DFT results

Calculations on Si in place of one Ti atom 0.6 Å below the Si/Ti-terminated C54-TiSi2(131) surface (c > b > a cell setting) with r2SCAN+rVV10 on rescaled rev-vdW-DF2 geometries (remark: the same calculation in rev-vdW-DF2 missed its lab check on pure metals; metastable, as a structure with a displaced host atom lies lower) yield a substitutional formation energy E_form (Si supplied by solid silicon, Ti removed to solid titanium) of 3.07 eV and an impurity segregation energy, E(this site) − E(same site type 4.6 Å deep) of -1.12 eV.